Simulation summary

MACE-MPA-0 (machine-learned potential) run on Bi2AsSb3Se4Te5, sheet finished: ΔE_mix vs. isostructural 2D Bi₃Sb₃Se₄Te₅ and 2D As₃Sb₃Se₄Te₅ = 9.888 meV/atom